First-principles data

| Formula | Theory | N–H distance in the product (broken bond) [Å] | Mayer bond order of the broken N-H bond in the product | Length of the newly formed Ta–N bond in the product [Å] | Mayer bond order of the new Ta-N bond in the product | Length of the newly formed Ta–H bond in the product [Å] | Mayer bond order of the new Ta-H bond in the product |
|---|---|---|---|---|---|---|---|
| gas-phase oxidative addition TaHCp2 + NH3 → TaH2(NH2)Cp2 | ωB97X-D3(BJ) | 2.19 | 0.00 | 2.07 | 1.16 | 1.76 | 0.89 |